Simulation summary

[r2SCAN on HSE06 geometries] monoclinic HfO2 (P2_1/c, #14), Ag-on-Hf substitution (Ag_Hf), charge state 0, total spin 1/2, approximate point group C1: total spin population on the Ag atoms = 0.01 electrons, total spin population on the Hf atoms = -0.03 electrons, total spin population on the O atoms = 1.02 electrons
[PBEsol on r2SCAN geometries] RuAl (Pm-3m, #221), vacancy-mediated migration of In, substitutional on the Al site, paired with V_Al (remark: not checked against measurements; a structure wasn't relaxed in its final electronic state; the vacancy wasn't relaxed in its final electronic state; in the lowest pair an atom of Ru has filled the Al vacancy and left its own site empty): solute–vacancy binding enthalpy at 0 K (positive when the pair is bound) = 0.45 eV
[transition-state theory on rev-vdW-DF2//r2SCAN+rVV10] Si(100)-(2×1), with one OH and one H on each dimer, and every OH on the same side of the row, etch step (*Si)2(*SiH)Si(OH) + HBr(g) → (*Si)2(*SiH)SiBr + H2O(g) (HBr replacing OH), 1.18 nm² cell (remark: r2SCAN+rVV10 missed its lab check on barriers; a higher saddle may lie on the way; the saddle covers only a later part of the step; the surface is metastable, as it has a lower form): base-10 logarithm of the forward rate per unoccupied site in s⁻¹, from the gas at 1 Torr, 25 °C = 0.4, base-10 logarithm of the forward rate per unoccupied site in s⁻¹, from the gas at 1 Torr, 250 °C = 0.9, base-10 logarithm of the forward rate per unoccupied site in s⁻¹, from the gas at 1 Torr, 600 °C = 1.3, log10 of the surface reaction rate constant in s⁻¹ at 25 °C, from the adsorbed state = 3.9, log10 of the surface reaction rate constant in s⁻¹ at 250 °C, from the adsorbed state = 7.6, log10 of the surface reaction rate constant in s⁻¹ at 600 °C, from the adsorbed state = 9.7
[r2SCAN+rVV10] one H2S molecule on free-standing graphene with a hexavacancy formed by removing one six-membered ring, dissociative chemisorption state (remark: one such state, which may not be the lowest): COM–sheet midplane separation = 0.00 angstrom, lateral distance of the center of mass from the defect center = 1.13 angstrom, Bader charge of the molecule's atoms together = 0.28 e, minimum S(molecule)–C(membrane) separation = 1.78 angstrom, minimum H(molecule)–C(membrane) separation = 1.08 angstrom, longest S-H distance between the molecule's formerly bonded atoms = 2.980 Å
[PBEsol] Zr substituting for Ni at the Σ5 (210)[001] symmetric tilt grain boundary in CsCl-type NiAl, one Zr atom per 0.37 nm² of GB area, tension normal to the GB at 0 K, lateral lattice parameters fixed, 88-site bicrystal, minimum width 5.7 Å, GB spacing 14 Å (remark: not checked against measurements; the boundary with Zr gave way in part first, so it may depend much on the loading steps): relative difference in ideal tensile strength (segregated minus clean boundary) = -25.9 %
[LAK on r2SCAN geometries] amorphous In-Zn oxide (In:Zn = 1:2), O atom (bonded to 2 In and 1 Zn; to 2 In and 2 Zn without the defect; 3.99 Å from the defect) at an O vacancy (charge +2; the missing O was bonded to 1 In and 3 Zn; nearest metals Zn at 1.9 Å, Zn at 2.3 Å, In at 2.3 Å, Zn at 2.6 Å and Zn at 2.9 Å) (remark: such values missed their lab check; a learned potential made the glass): ¹⁷O C_Q = 3.27 MHz
[ωB97X-D3(BJ)] gaseous ZrCl4(NCMe)⁻, doublet, rearranged, anion of: (acetonitrile)tetrachlorozirconium: shortest zirconium–chlorine distance = 2.401 angstrom, distance between Zr and N = 2.326 angstrom
[HSE06] alpha-Al2O3, La-Y pair (La_Al–Y_Al), charge +1, spin 1/2, about C1 symmetry, nucleus: La with 10 O at 2.15 to 3.01 Å, part of the defect, 4.1 Å from the atom with the most spin (remark: the isotropic part lacks core polarization): ¹³⁹La isotropic hyperfine coupling constant = 51.5 MHz, anisotropic ¹³⁹La hyperfine coupling constant b (A∥ = a + 2b) = 55.0 MHz
[r2SCAN ΔSCF on HSE06 geometries] HfO2/SiO2 gate stack on Si0.5Ge0.5(001) biaxially strained to Si, added F atom (bonded to 1 Si at 1.60 Å; 0.9 Å into the amorphous SiO2 from the Si0.5Ge0.5/SiO2 interface at the channel's lower face) at a Si dangling bond (backed by one Ge, one O and one Si) with added F (charge 0; 0.2 Å into the amorphous SiO2 from the Si0.5Ge0.5/SiO2 interface at the channel's lower face) in a stack (remark: atoms' shifts narrowly missed their lab check; one small model of the interface; the alloy is an ordered stand-in): F 1s BE referenced to the Si0.5Ge0.5 VBM (calibrated to a single experimental peak) = 686.16 eV
[PBEsol] hydroxylated (101) face of α-cristobalite SiO2 with 4.9 OH nm⁻² present as single silanols, band of the O-H stretch of OH bonded to Hf (one mode per cell) at the reacting site after the step Hf-O-H* + ZnEt2 → Hf-O-ZnEt* + C2H6 (earlier: HfCl4 binds at O-H and loses Cl as HCl, then H2O replaces the grafted group's Cl with OH, releasing HCl (three times)), in-plane cell area of 1.6 nm² (remark: such values missed their lab check in r2SCAN+rVV10; another conformer than in r2SCAN+rVV10; the product may have lower forms): band position (harmonic approximation) = 3750 1/cm
[r2SCAN+rVV10] bare Ru(0001) surface, band of the skeletal bend at CH bonded to two C and Ru (mixed with the bend of CH bonded to two C and Ru; skeletal bend at Ru bonded to two C and 9 Ru; the higher in wavenumber of 2 such; one mode per cell) at the reacting site before the step C5H5* + H* → CpH (earlier: CpH dissociates at a bond to H), in-plane cell area of 1.0 nm²: relative weight of the specified vibration in the band = 40 %
[HSE06] 4H-SiC (P6_3mc, #186), Be-P pair (Be_Si–P_C), 4H polytype, charge 0, spin 1/2, on the hexagonal site of Si and the quasi-cubic site of C, about C1 symmetry, nucleus: Si with 4 C at 1.86 to 1.90 Å, 4.56 Å from the atom with the most spin (remark: the isotropic part lacks core polarization): smallest-magnitude principal value of the ²⁹Si hyperfine tensor = -6.55 MHz, ²⁹Si principal hyperfine coupling constant (intermediate in magnitude) = -6.87 MHz, largest-magnitude principal value of the ²⁹Si hyperfine tensor = -15.4 MHz
[r2SCAN] InGaZnO4 (R3m) with La on 6.25% of the Zn sites (7.7×10²⁰ cm⁻³), crystal with Ga and Zn in separate layers, periodic array of neutral dopants, at the undoped r2SCAN lattice, no spin-orbit coupling (remark: not checked against measurements): change in VBM energy due to doping, with the host atom cores as reference = -0.081 eV, remaining spectral weight at the top of the valence band = 86 %, La character of the VBM = 0.1 %, ΔE_C on doping (host-core aligned) = 0.023 eV, spectral weight retained by the conduction band edge = 96 %, La contribution to the conduction band minimum = 0.4 %
[HSE06] vacant Ga site near the interface of Al2O3 on a GaAs(001) substrate with Ga termination, distance into GaAs from interface 1 of 0.8 Å, interface 1 being the upper (001) face of GaAs with cation termination, against Al2O3, neighbours 2 As + 2 O (remark: one site in one model; one charge is only metastable; this method missed its lab check; includes rebonding): vertical charge transition level above the GaAs VBM (charge -2 → -3) = 1.68 eV, E_relax after vertical transition (-2 → -3) = 0.40 eV, vertical charge transition level above the GaAs VBM (charge -3 → -2) = 0.90 eV, E_relax after vertical transition (-3 → -2) = 0.38 eV, configuration-coordinate difference ΔQ between the -2 and -3 charge states = 4.3 amu^½ Å
[optB88-vdW//rev-vdW-DF2] H2 coadsorbed with EtCp on Mo(110) (EtCp preadsorbed at 2.3 nm⁻²), in-plane cell area 1.75 nm² (remark: the same calculation in rev-vdW-DF2 missed its lab check on clean surfaces; an adsorbed state may be short-lived; it may split as it lands; the clean surface's cell may differ in width): adsorption energy penalty vs. the clean surface (positive = weaker binding) = 0.25 eV
[PBEsol on r2SCAN geometries] TiSi2 (Cmcm, #63), Rh solute, chemical potentials bounded by the elemental phases or spontaneous vacancy formation, competing compounds not considered (remark: the same calculation in r2SCAN missed its lab check): equilibrium E_a for Ti-vacancy-assisted diffusion from the ground-state site, Ti-rich = 10.66 eV, Ti-rich equilibrium activation enthalpy of diffusion via V_Si, with its most stable site as the zero of energy = 1.47 eV, Si-rich equilibrium activation enthalpy of diffusion via V_Ti, with its most stable site as the zero of energy = 5.62 eV, equilibrium E_a for Si-vacancy-assisted diffusion from the ground-state site, Si-rich = 2.48 eV
[LAK on r2SCAN geometries] InAs (F-43m) with Sn on 6.25% of the As sites (1.1×10²¹ cm⁻³), periodic array of neutral dopants, at the undoped r2SCAN+rVV10 lattice, no spin-orbit coupling (remark: the same calculation in HSE06 missed its lab check): band-filling shift of the absorption edge for as many holes in the rigid bands of the dopant-free host = 0.534 eV, optical effective mass of the undoped host at the same hole concentration in the rigid-band approximation = 0.516 m_e, unscreened plasmon energy of the undoped host at matched hole density in the rigid-band approximation (RBA) = 1.72 eV
[PBE0-D3(BJ) on r2SCAN+rVV10 geometries] a-Zn2SiO4, reaction Zn-O + HF → Zn-F + H-O of one molecule with one Zn-O bond, a 2.03-Å bond chosen so that the product is low in energy, with 4 O on the attacked Zn and 1 Si plus 2 Zn on the leaving O at 91° and 139° to the bond (remark: a learned potential made the glass): computed electronic gap of the cell at k = 0 before the gas molecule enters = 4.85 eV
[LDA + Landauer transport] Co solute at the Σ9 (221)[1-10] STGB in fcc Rh, sitting substitutionally on Rh positions, solute excess counted as 4.62 solute atoms per nm² (remark: the same calculation in r2SCAN missed its lab check on pure metals' clean boundaries; the functionals differ widely on the added resistance; what a magnetic solute adds depends strongly on the functional; may not be converged): Δγ_GB (specific resistance change from the clean GB) = 0.009 fΩ m², specific resistance = 0.415 fΩ m², average probability of electron reflection = 48.3 %, area-normalized Landauer conductance = 1.162 ×10¹⁵ S/m²
[HISS] V_As+H near the interface of Al2O3 and In-terminated InAs(001), distance into InAs from interface 1: 2.0 Å (upper cation-terminated (001) face of InAs, Al2O3 overlayer) (remark: one site in one model; one charge is only metastable; includes a wider rearrangement of the stack; its depth differs with its charge; the same calculation in HSE06 missed its lab check): thermodynamic charge transition level ε(+2/+1) referenced to the InAs valence band maximum = 0.91 eV, thermodynamic charge transition level ε(0/-1) referenced to the InAs valence band maximum = 1.27 eV
[r2SCAN] Al (Fm-3m), interstitial S, most stable site, S next to 4 Al, S taken from S2 gas (remark: not checked against measurements): E_sol (no ZPE) = 1.50 eV, zero-point-corrected energy of solution ΔE_sol = 1.54 eV
[r2SCAN] hafnium at the coincidence-lattice interface of copper (111) with the oxygen-terminated (0001) face of α-quartz SiO2, area per solute 0.66 nm², supercell with 4:1 surface cells, rotation angle 0°, in-plane strains in SiO2 of 2.8% and 2.8% (remark: not checked against measurements; an idealized interface, with no sites tried inside the SiO2; may depend strongly on the coverage; the conductor would break within itself first; the bare oxygen-rich face may have a lower form): free-surface segregation energy of a substitutional solute in copper, segregated to the Cu fracture surface (negative if bound) = -0.59 eV
[PBE0-D3(BJ)/SMD//B3LYP-D4] the aqueous cleavage of the Si-C bond of SiF3-CH2NH2 (a cluster model of a low-k film, as made or after a plasma) by acid hydrolysis with H3O⁺, 3 further explicit waters, etchant at 1 mol/L, associative path (remark: this method missed its lab check): ΔG_RC relative to isolated reactants (T = 25 °C) = -13.3 kJ/mol, Gibbs energy of the first transition state relative to the separated reactants (2 Si-O bonds form, 25 °C) = 10.9 kJ/mol, Gibbs free energy change for forming the intermediate adduct from the separated reactants at 25 °C = -24.2 kJ/mol, Gibbs energy at 25 °C of the second transition state, where the Si–C bond is cleaved and hydrogen is transferred, referenced to infinitely separated reactants = 85.0 kJ/mol, G(product complex) − G(separated reactants) at 25 °C = -131.8 kJ/mol
[HSE06-D3(BJ)//r2SCAN+rVV10] hydroxylated ZnO (wurtzite) (0001), 5.6 bridging OH/nm^2, reaction O-Sn(NMe2)3* + H2O → O-Sn(NMe2)2(OH)* + HNMe2 (co-reactant's ligand exchange; following O-H* + Sn(NMe2)4 → O-Sn(NMe2)3* + HNMe2; the grafted Sn is bonded to one O and one OH of the surface), A = 1.08 nm² per surface cell (remark: not checked against measurements; the polar slab has an unscreened field): E_ads before reaction (negative = bound) = -1.28 eV, reaction energy ΔE, separated reactants → separated products = -0.11 eV, E_rxn at the most stable site found (separated products vs. separated reactants) = -0.81 eV, E(adsorbed products) − E(separated reactants), before desorption = -1.07 eV, product desorption energy = 0.96 eV